Relaxed structures from a DFT study of Pd on Ge's site at the perfect screw dislocation in Ge (Fd-3m)

They can include metastable forms and reference structures, such as a clean host or a free molecule. Learned potentials proposed many of the starting structures, and made any amorphous part.

The defect in the dipole's cell (Ge575Pd), relaxed in r2SCAN:
576
Lattice="21.2816 -19.7002 2.0054 20.7081 19.7002 -2.014 0 0 16.0607" pbc="T T T"
Ge 30.176 10.246 -0.988
Ge 27.84 9.476 -0.762
Ge 13.866 6.906 -0.66
Ge 13.869 9.365 -0.728
Ge 16.186 10.21 -0.586
Ge 23.176 10.286 -0.561
Ge 16.184 12.674 -0.558
Ge 25.488 13.59 -0.603
Ge 18.555 6.14 -0.486
Ge 25.529 6.193 -0.548
Ge 20.87 6.983 -0.473
Ge 20.858 9.443 -0.521
Ge 23.167 12.748 -0.514
Ge 18.501 13.51 -0.478
Ge 18.591 3.681 -0.338
Ge 18.475 15.969 -0.347
Ge 20.781 16.822 -0.319
Ge 20.714 19.278 -0.066
Ge 16.45 0.379 -0.031
Ge 40.805 0.399 -0.008
Ge 14.192 -0.475 0.051
Ge 5.838 0.472 0.084
Ge 30.1 0.53 0.321
Ge 35.919 3.534 0.316
Ge 25.755 -3.667 0.411
Ge 14.116 -2.94 0.376
Ge 5.712 2.921 0.373
Ge 28.075 -2.821 0.558
Ge 8.046 3.672 0.629
Ge 11.837 -3.877 0.671
Pd 33.678 2.576 0.707
Ge 8.044 6.151 0.731
Ge 11.826 -6.297 0.753
Ge 30.46 -6.962 0.867
Ge 31.368 6.962 0.929
Ge 10.357 9.425 1.007
Ge 31.358 9.426 0.966
Ge 9.474 -6.991 1.092
Ge 10.359 6.956 1.089
Ge 32.775 -6.158 1.217
Ge 29.007 6.278 1.237
Ge 12.694 10.201 1.23
Ge 32.765 -3.672 1.315
Ge 29.005 3.86 1.345
Ge 26.679 10.288 1.296
Ge 7.065 -2.775 1.441
Ge 12.755 2.798 1.405
Ge 15.051 6.109 1.398
Ge 17.362 9.405 1.438
Ge 24.352 9.47 1.429
Ge 26.675 12.757 1.352
Ge 15 13.516 1.419
Ge 35.077 -2.873 1.538
Ge 22.045 6.167 1.543
Ge 17.371 6.944 1.493
Ge 24.361 7.01 1.468
Ge 19.68 10.245 1.484
Ge 19.668 12.703 1.524
Ge 21.983 13.546 1.517
Ge 4.75 -3.641 1.562
Ge 26.72 2.917 1.612
Ge 15.074 3.646 1.552
Ge 10.757 -0.568 1.675
Ge 19.768 2.857 1.705
Ge 22.075 3.707 1.685
Ge 21.95 16.004 1.657
Ge 34.953 -0.379 1.826
Ge 26.65 0.453 1.922
Ge 17.544 -0.454 2.038
Ge 24.388 -0.4 1.999
Ge 2.288 0.437 1.982
Ge 12.973 0.369 1.966
Ge 19.846 0.402 1.985
Ge 37.298 0.379 1.971
Ge 6.976 -0.34 2.115
Ge 20.025 -16.845 2.265
Ge 22.335 -15.987 2.294
Ge 22.236 -3.703 2.304
Ge 17.596 -2.912 2.28
Ge 24.545 -2.848 2.349
Ge 37.167 2.828 2.308
Ge 22.313 -13.53 2.431
Ge 19.947 -7.012 2.44
Ge 22.264 -6.164 2.449
Ge 15.288 -3.757 2.385
Ge 4.538 3.74 2.386
Ge 17.625 -12.804 2.475
Ge 24.63 -12.687 2.509
Ge 17.625 -10.328 2.53
Ge 24.629 -10.226 2.544
Ge 19.951 -9.478 2.484
Ge 15.3 -6.215 2.527
Ge 15.285 -13.674 2.58
Ge 26.954 -6.922 2.62
Ge 10.626 -2.894 2.617
Ge 32.524 3.722 2.621
Ge 12.982 -9.499 2.746
Ge 26.947 -9.381 2.685
Ge 12.987 -7.048 2.748
Ge 29.309 -3.65 2.695
Ge 29.291 -6.123 2.814
Ge 9.201 3.008 2.763
Ge 32.499 6.143 2.911
Ge 9.106 0.598 3.047
Ge 30.102 0.641 2.968
Ge 30.175 10.266 3.035
Ge 33.976 -7.042 3.224
Ge 8.299 -6.131 3.17
Ge 11.549 6.117 3.168
Ge 8.316 -3.656 3.285
Ge 31.618 -2.878 3.35
Ge 30.217 3.056 3.286
Ge 11.554 3.645 3.314
Ge 27.847 7.021 3.305
Ge 13.862 9.404 3.292
Ge 27.844 9.481 3.286
Ge 13.873 6.936 3.361
Ge 16.185 10.228 3.42
Ge 16.173 12.693 3.444
Ge 25.485 13.577 3.399
Ge 18.549 6.13 3.524
Ge 25.526 6.201 3.475
Ge 20.865 6.975 3.537
Ge 20.856 9.435 3.489
Ge 23.174 10.277 3.451
Ge 23.166 12.737 3.496
Ge 18.494 13.52 3.536
Ge 36.265 -3.711 3.551
Ge 3.545 -2.838 3.63
Ge 16.268 2.818 3.619
Ge 25.546 3.743 3.61
Ge 38.585 -2.904 3.678
Ge 23.242 2.892 3.718
Ge 18.581 3.67 3.671
Ge 18.467 15.979 3.669
Ge 20.775 16.828 3.698
Ge 38.531 -0.448 3.921
Ge 27.98 -0.33 3.883
Ge 3.379 -0.393 3.979
Ge 21.01 -0.422 4.023
Ge 16.312 0.371 3.991
Ge 23.294 0.437 3.994
Ge 33.95 0.434 3.995
Ge 40.831 0.403 3.977
Ge 20.694 19.282 3.975
Ge 13.993 -0.491 4.101
Ge 5.637 0.458 4.064
Ge 23.513 -16.81 4.272
Ge 18.808 -16.027 4.286
Ge 18.766 -3.734 4.304
Ge 21.072 -2.879 4.28
Ge 31.756 -0.555 4.297
Ge 21.139 -12.726 4.447
Ge 18.788 -6.193 4.442
Ge 25.745 -3.641 4.424
Ge 14.114 -2.94 4.39
Ge 5.71 2.921 4.388
Ge 36.027 3.64 4.42
Ge 18.816 -13.573 4.46
Ge 25.803 -13.504 4.519
Ge 21.132 -10.265 4.494
Ge 23.454 -9.42 4.535
Ge 16.474 -7.034 4.52
Ge 23.45 -6.957 4.484
Ge 28.06 -2.771 4.542
Ge 14.13 -12.799 4.639
Ge 16.472 -9.495 4.556
Ge 25.77 -6.109 4.58
Ge 11.78 -3.689 4.647
Ge 33.681 2.861 4.566
Ge 28.125 -12.687 4.694
Ge 14.159 -10.341 4.7
Ge 28.126 -10.23 4.708
Ge 7.99 3.859 4.684
Ge 11.781 -6.168 4.755
Ge 7.999 6.279 4.762
Ge 30.464 -6.984 4.889
Ge 31.331 7.002 4.946
Ge 30.456 -9.445 4.963
Ge 10.362 9.429 5.024
Ge 31.343 9.451 5.002
Ge 9.465 -6.968 5.118
Ge 10.355 6.968 5.098
Ge 32.818 -6.289 5.22
Ge 32.828 -3.867 5.292
Ge 29.029 6.164 5.277
Ge 12.691 10.213 5.276
Ge 26.659 10.317 5.311
Ge 7.076 -2.818 5.421
Ge 29.023 3.684 5.385
Ge 15.051 6.093 5.41
Ge 17.362 9.404 5.444
Ge 24.345 9.472 5.447
Ge 26.657 12.773 5.373
Ge 12.768 2.761 5.453
Ge 17.371 6.94 5.505
Ge 24.35 7.013 5.485
Ge 19.683 10.242 5.496
Ge 19.674 12.703 5.531
Ge 15.013 13.491 5.453
Ge 21.991 13.549 5.527
Ge 4.757 -3.663 5.561
Ge 35.103 -2.918 5.575
Ge 26.701 2.925 5.633
Ge 15.085 3.625 5.571
Ge 22.036 6.172 5.558
Ge 9.074 0.55 5.688
Ge 19.758 2.859 5.718
Ge 22.064 3.714 5.698
Ge 21.962 16.01 5.664
Ge 35.18 -0.451 5.889
Ge 26.828 0.475 5.905
Ge 17.54 -0.457 6.003
Ge 6.858 -0.389 5.976
Ge 24.513 -0.39 6.01
Ge 2.287 0.436 6.048
Ge 19.823 0.403 5.973
Ge 37.443 0.379 5.992
Ge 12.857 0.325 6.13
Ge 20.009 -16.845 6.259
Ge 22.326 -15.996 6.292
Ge 22.248 -3.69 6.324
Ge 17.589 -2.912 6.285
Ge 37.264 2.822 6.34
Ge 22.317 -13.537 6.443
Ge 15.285 -3.761 6.403
Ge 24.559 -2.837 6.376
Ge 4.53 3.739 6.393
Ge 17.645 -12.758 6.495
Ge 24.635 -12.694 6.522
Ge 17.646 -10.299 6.548
Ge 19.963 -9.456 6.503
Ge 19.958 -6.997 6.46
Ge 15.3 -6.219 6.533
Ge 22.274 -6.15 6.468
Ge 15.327 -13.599 6.599
Ge 24.627 -10.235 6.557
Ge 26.947 -6.952 6.627
Ge 9.202 2.874 6.628
Ge 12.974 -9.496 6.729
Ge 26.954 -9.418 6.691
Ge 12.979 -7.037 6.711
Ge 29.269 -3.659 6.674
Ge 32.496 3.651 6.739
Ge 29.271 -6.131 6.818
Ge 10.629 -3.021 6.781
Ge 31.722 -0.606 6.936
Ge 32.514 6.124 6.864
Ge 10.727 -0.612 7.064
Ge 30.164 10.273 7.06
Ge 8.279 -6.125 7.198
Ge 31.621 -3.018 7.217
Ge 11.528 6.108 7.176
Ge 33.974 -7.029 7.29
Ge 8.277 -3.657 7.335
Ge 11.513 3.635 7.298
Ge 27.827 7.04 7.276
Ge 13.87 9.363 7.3
Ge 27.833 9.489 7.275
Ge 30.19 2.893 7.405
Ge 13.867 6.904 7.37
Ge 16.189 10.203 7.437
Ge 25.488 13.59 7.429
Ge 18.556 6.143 7.543
Ge 25.519 6.199 7.487
Ge 20.858 9.443 7.51
Ge 23.177 10.286 7.471
Ge 16.19 12.661 7.459
Ge 23.167 12.748 7.517
Ge 18.504 13.505 7.549
Ge 36.278 -3.752 7.572
Ge 3.568 -2.842 7.633
Ge 16.288 2.828 7.648
Ge 25.532 3.742 7.634
Ge 20.872 6.983 7.559
Ge 38.584 -2.91 7.705
Ge 23.229 2.893 7.729
Ge 18.595 3.684 7.694
Ge 18.483 15.963 7.677
Ge 20.787 16.819 7.707
Ge 33.855 0.332 7.852
Ge 38.535 -0.458 7.984
Ge 3.523 -0.393 7.999
Ge 20.983 -0.422 8.014
Ge 27.853 -0.386 8.034
Ge 16.453 0.381 8
Ge 23.283 0.436 7.963
Ge 40.816 0.403 8.02
Ge 20.727 19.275 7.958
Ge 14.194 -0.473 8.082
Ge 5.841 0.469 8.112
Ge 23.501 -16.807 8.289
Ge 18.86 -16.022 8.317
Ge 18.757 -3.727 8.316
Ge 21.063 -2.876 8.292
Ge 30.068 0.558 8.314
Ge 25.751 -3.664 8.441
Ge 14.118 -2.938 8.406
Ge 5.71 2.918 8.398
Ge 36.071 3.623 8.417
Ge 18.834 -13.565 8.47
Ge 25.804 -13.504 8.542
Ge 21.148 -12.722 8.46
Ge 21.14 -10.263 8.507
Ge 23.457 -9.421 8.55
Ge 16.465 -7.031 8.537
Ge 23.45 -6.962 8.499
Ge 18.78 -6.187 8.456
Ge 16.47 -9.491 8.572
Ge 25.77 -6.126 8.592
Ge 28.068 -2.816 8.585
Ge 33.758 2.758 8.565
Ge 14.141 -12.775 8.652
Ge 14.143 -10.308 8.714
Ge 11.839 -3.875 8.702
Ge 8.043 3.67 8.656
Ge 28.119 -12.667 8.76
Ge 28.122 -10.213 8.753
Ge 11.826 -6.295 8.785
Ge 8.042 6.149 8.761
Ge 30.459 -6.972 8.896
Ge 31.351 6.973 8.943
Ge 30.459 -9.439 8.978
Ge 10.357 9.419 9.037
Ge 31.358 9.434 9.005
Ge 9.469 -6.973 9.135
Ge 10.358 6.952 9.119
Ge 32.775 -6.17 9.248
Ge 32.776 -3.692 9.345
Ge 28.996 6.284 9.267
Ge 12.694 10.192 9.261
Ge 26.677 10.292 9.334
Ge 12.755 2.799 9.436
Ge 28.989 3.865 9.354
Ge 15.051 6.108 9.428
Ge 26.673 12.761 9.388
Ge 7.066 -2.779 9.474
Ge 17.371 6.945 9.524
Ge 24.361 7.013 9.506
Ge 17.361 9.405 9.468
Ge 24.351 9.473 9.465
Ge 19.679 10.244 9.515
Ge 15.017 13.467 9.454
Ge 21.982 13.546 9.549
Ge 4.749 -3.641 9.593
Ge 35.112 -2.943 9.587
Ge 26.714 2.922 9.639
Ge 15.074 3.646 9.583
Ge 22.046 6.169 9.579
Ge 19.668 12.702 9.555
Ge 10.757 -0.567 9.707
Ge 19.771 2.859 9.743
Ge 22.08 3.709 9.727
Ge 21.95 16.003 9.689
Ge 34.995 -0.496 9.867
Ge 24.379 -0.398 10.03
Ge 2.297 0.437 10.009
Ge 12.974 0.37 9.996
Ge 19.847 0.404 10.018
Ge 37.312 0.368 9.993
Ge 26.637 0.457 9.951
Ge 17.545 -0.453 10.07
Ge 6.975 -0.342 10.146
Ge 20.038 -16.843 10.288
Ge 22.342 -15.985 10.318
Ge 22.237 -3.699 10.335
Ge 17.597 -2.91 10.31
Ge 15.289 -3.756 10.416
Ge 24.542 -2.844 10.379
Ge 37.266 2.817 10.36
Ge 4.542 3.739 10.414
Ge 22.317 -13.527 10.46
Ge 17.652 -12.768 10.505
Ge 24.631 -12.686 10.539
Ge 19.963 -9.462 10.515
Ge 19.954 -7.002 10.47
Ge 22.268 -6.157 10.48
Ge 15.332 -13.609 10.602
Ge 17.645 -10.306 10.56
Ge 24.631 -10.226 10.574
Ge 26.953 -6.924 10.649
Ge 15.301 -6.213 10.556
Ge 10.626 -2.894 10.648
Ge 26.948 -9.381 10.714
Ge 29.31 -3.655 10.717
Ge 32.555 3.632 10.712
Ge 12.985 -9.498 10.776
Ge 12.989 -7.048 10.778
Ge 29.291 -6.128 10.84
Ge 9.198 3.007 10.792
Ge 32.55 6.1 10.863
Ge 30.101 0.594 10.951
Ge 9.104 0.597 11.078
Ge 30.185 10.245 11.08
Ge 8.3 -6.13 11.214
Ge 11.547 6.115 11.2
Ge 33.979 -7.055 11.254
Ge 8.315 -3.654 11.324
Ge 30.209 3 11.264
Ge 11.551 3.643 11.345
Ge 27.855 7.017 11.342
Ge 13.862 9.4 11.325
Ge 27.848 9.478 11.321
Ge 31.622 -2.894 11.371
Ge 13.872 6.933 11.393
Ge 25.482 13.579 11.433
Ge 25.533 6.199 11.512
Ge 20.854 9.436 11.523
Ge 16.187 10.218 11.46
Ge 23.171 10.278 11.485
Ge 16.178 12.678 11.487
Ge 23.164 12.738 11.53
Ge 36.297 -3.783 11.576
Ge 18.547 6.132 11.558
Ge 20.864 6.976 11.571
Ge 18.495 13.515 11.57
Ge 38.597 -2.92 11.705
Ge 3.545 -2.838 11.661
Ge 16.266 2.818 11.652
Ge 18.579 3.671 11.706
Ge 25.574 3.742 11.655
Ge 18.469 15.974 11.703
Ge 20.775 16.825 11.732
Ge 23.26 2.892 11.76
Ge 38.555 -0.462 11.937
Ge 27.976 -0.342 11.898
Ge 3.38 -0.394 12.011
Ge 16.312 0.37 12.022
Ge 23.297 0.437 12.03
Ge 33.986 0.356 11.994
Ge 40.85 0.397 12.001
Ge 20.694 19.279 12.01
Ge 13.992 -0.491 12.132
Ge 21.011 -0.42 12.057
Ge 5.637 0.457 12.096
Ge 23.52 -16.811 12.298
Ge 18.866 -16.03 12.333
Ge 18.766 -3.732 12.335
Ge 21.073 -2.877 12.312
Ge 31.763 -0.57 12.301
Ge 14.113 -2.941 12.421
Ge 5.709 2.921 12.419
Ge 36.089 3.629 12.434
Ge 18.831 -13.57 12.489
Ge 25.803 -13.504 12.549
Ge 21.146 -12.722 12.479
Ge 21.139 -10.261 12.524
Ge 23.452 -6.955 12.513
Ge 18.789 -6.191 12.472
Ge 25.744 -3.642 12.451
Ge 16.478 -9.492 12.585
Ge 23.458 -9.418 12.565
Ge 16.475 -7.032 12.551
Ge 25.772 -6.109 12.609
Ge 28.06 -2.777 12.564
Ge 33.78 2.777 12.606
Ge 14.168 -12.793 12.664
Ge 28.125 -12.689 12.725
Ge 14.164 -10.337 12.731
Ge 28.126 -10.231 12.738
Ge 11.78 -3.691 12.678
Ge 7.989 3.859 12.715
Ge 11.782 -6.171 12.786
Ge 7.999 6.279 12.793
Ge 30.463 -6.988 12.917
Ge 30.455 -9.449 12.993
Ge 31.386 6.896 12.969
Ge 31.371 9.384 13.026
Ge 10.354 6.968 13.13
Ge 10.361 9.43 13.055
Ge 9.471 -6.98 13.159
Ge 32.817 -6.301 13.248
Ge 32.827 -3.88 13.318
Ge 29.055 6.141 13.302
Ge 12.691 10.213 13.308
Ge 26.66 10.314 13.343
Ge 29.116 3.666 13.425
Ge 15.049 6.092 13.442
Ge 26.658 12.77 13.404
Ge 7.074 -2.815 13.455
Ge 12.764 2.76 13.483
Ge 17.369 6.939 13.54
Ge 24.352 7.011 13.518
Ge 17.361 9.402 13.484
Ge 24.345 9.471 13.478
Ge 19.681 10.242 13.529
Ge 15.01 13.489 13.494
Ge 4.755 -3.661 13.596
Ge 35.127 -2.995 13.579
Ge 15.081 3.624 13.602
Ge 22.038 6.171 13.589
Ge 19.672 12.703 13.567
Ge 21.989 13.55 13.561
Ge 9.072 0.55 13.72
Ge 19.76 2.858 13.749
Ge 26.76 2.914 13.676
Ge 22.069 3.713 13.731
Ge 21.96 16.011 13.7
Ge 35.227 -0.553 13.865
Ge 26.852 0.464 13.939
Ge 17.539 -0.458 14.035
Ge 6.856 -0.387 14.011
Ge 24.526 -0.389 14.042
Ge 19.823 0.402 14.005
Ge 37.459 0.364 13.996
Ge 2.287 0.434 14.082
Ge 12.855 0.325 14.16
Ge 20.047 -16.851 14.298
Ge 22.351 -15.996 14.331
Ge 17.588 -2.914 14.316
Ge 15.283 -3.764 14.435
Ge 22.251 -3.689 14.354
Ge 24.564 -2.837 14.406
Ge 37.271 2.804 14.378
Ge 4.536 3.74 14.43
Ge 22.321 -13.536 14.474
Ge 17.653 -12.761 14.522
Ge 19.966 -9.456 14.532
Ge 19.96 -6.996 14.49
Ge 22.276 -6.15 14.497
Ge 15.339 -13.608 14.633
Ge 24.638 -12.692 14.555
Ge 17.648 -10.3 14.577
Ge 24.631 -10.232 14.588
Ge 15.3 -6.224 14.564
Ge 26.958 -9.414 14.722
Ge 12.977 -7.042 14.743
Ge 26.952 -6.946 14.657
Ge 29.276 -3.646 14.698
Ge 9.201 2.874 14.661
Ge 12.98 -9.504 14.759
Ge 29.279 -6.123 14.847
Ge 10.628 -3.022 14.811
Ge 32.657 3.518 14.838
Ge 31.755 -0.582 14.939
Ge 32.565 6.043 14.932
Ge 10.726 -0.612 15.094
Ge 8.279 -6.128 15.228
Ge 31.636 -3.001 15.241
Ge 11.528 6.11 15.208
Ge 33.971 -7.029 15.323
Ge 11.512 3.636 15.329
Ge 27.843 7.024 15.303
Ge 8.277 -3.658 15.366
Ge 30.257 2.855 15.499
Ge 36.274 -3.748 15.616
Ge 38.582 -2.909 15.738
Ge 3.566 -2.841 15.667
Ge 33.944 0.384 15.721
Ge 16.285 2.826 15.677
Ge 25.555 3.736 15.659
Ge 23.242 2.889 15.754
Ge 38.521 -0.455 16.015
Ge 3.519 -0.392 16.034
Ge 20.987 -0.423 16.045
Ge 23.291 0.432 15.994
Ge 27.876 -0.393 16.07
Ge 23.509 -16.808 16.328
Ge 18.871 -16.032 16.345
Ge 18.757 -3.728 16.347
Ge 21.064 -2.878 16.322
Ge 18.827 -13.576 16.502
Ge 21.145 -12.727 16.491
Ge 21.136 -10.268 16.537
Ge 23.449 -6.964 16.529
Ge 18.78 -6.19 16.486
Ge 25.806 -13.502 16.574
Ge 16.471 -9.495 16.602
Ge 23.455 -9.424 16.58
Ge 16.465 -7.033 16.569
Ge 25.77 -6.128 16.623
Ge 14.157 -12.779 16.688
Ge 14.144 -10.308 16.748
Ge 28.121 -12.664 16.791
Ge 28.124 -10.209 16.785
Ge 30.461 -9.433 17.009
